r2SCAN gives BaSn5 (P6/mmm) a g(EF) of 0.48 per eV per atom. r2SCAN gives YHfPd6 (P4/mmm) an electric field gradient Vzz at Y of 0.65 ×10²¹ V/m², a η of the EFG at Y of 0.00, an electric field gradient Vzz at Hf of -1.91 ×10²¹ V/m², a η of the EFG at Hf of 0.00, a size of the Hf NMR quadrupolar coupling CQ of 156 MHz and a position of the highest-frequency peak in the hafnium NQR spectrum of 33.4 MHz. r2SCAN predicts that Ca3Zn4P2 (P-62m) has an electric field gradient Vzz at Ca of 0.99 ×10²¹ V/m², a η of the EFG at Ca of 0.10, a size of the Ca NMR quadrupolar coupling CQ of 0.978 MHz, a position of the highest-frequency peak in the calcium NQR spectrum of 0.209 MHz, an electric field gradient Vzz at P of -5.62 ×10²¹ V/m² and a η of the EFG at P of 0.00. r2SCAN gives NiPd5Se8 (F-43m) a Ni 3d projected DOS at the Fermi level (states/eV per Ni atom) of 1.01, a Pd 4d projected DOS at the Fermi level (states/eV per Pd atom) of 0.39 and a Se 4p projected DOS at the Fermi level (states/eV per Se atom) of 0.48. r²SCAN shifted to the HSE06 gap predicts that Li5YO4 (P2/m) has a static refractive index n(0) of 1.74, an optical dielectric constant of 3.01, an index of refraction at 589 nm of 1.76, a birefringence Δn at long wavelengths of 0.021, a birefringence at a wavelength of 589 nm of 0.022 and a V-number of 49. r²SCAN shifted to the HSE06 gap predicts that KEuBeF6 (P21/m) has a static refractive index n(0) of 1.42, an optical dielectric constant of 2.01, an index of refraction at 589 nm of 1.42, a birefringence Δn at long wavelengths of 0.015, a birefringence at a wavelength of 589 nm of 0.015 and a V-number of 130. r2SCAN predicts that MnCoB2 (Amm2) has an unscreened plasma energy of the conduction electrons of 4.75 eV, a minimum Drude plasma frequency over polarization directions of 4.12 eV, an energy of the lowest-lying plasmon of 8.91 eV, a solar absorptivity of the opaque material of 45 %, a visible light transmission (VLT) through a 10 nm film of 23 % and a spectral extent of optical hyperbolicity of 0.00 eV. r²SCAN+U gives Na2Mn(PO4)F (P21/c) a maximum integrated spin magnetization within an atomic sphere of 4.26 Bohr magnetons and a ΔE (lowest non-altermagnetic order minus lowest altermagnetic order) of -0.3 meV per magnetic atom. r2SCAN predicts that Ca2TaWN5 (Cmc21) has a Ta 5d PDOS per atom integrated over occupied states of 2.8, a barycentre of the filled part of the Ta 5d band referenced to the valence band edge Ev of -3.10 eV, a W 5d PDOS per atom integrated over occupied states of 3.5, a barycentre of the filled part of the W 5d band referenced to the valence band edge Ev of -4.36 eV, a N 2p PDOS per atom integrated over occupied states of 4.3 and a barycentre of the filled part of the N 2p band referenced to the valence band edge Ev of -2.51 eV. r²SCAN+rVV10 predicts that Sr4PSe2Br (P2/m) has a first-neighbor distance r(Sr–P) of 3.02 angstrom, a first-neighbor distance r(Sr–Se) of 3.04 angstrom and a first-neighbor distance r(Sr–Br) of 3.17 angstrom. HSE06 predicts that RbUV2O8 (P-3m1) has a calculated band gap of 3.36 eV. r²SCAN+U gives MnAm2SbO7 (Imma) an electric field gradient Vzz at Mn of 4.11 ×10²¹ V/m², a η of the EFG at Mn of 0.46, a size of the Mn NMR quadrupolar coupling CQ of 32.8 MHz, a position of the highest-frequency peak in the manganese NQR spectrum of 9.48 MHz, an electric field gradient Vzz at Sb of 14.1 ×10²¹ V/m² and a η of the EFG at Sb of 0.38.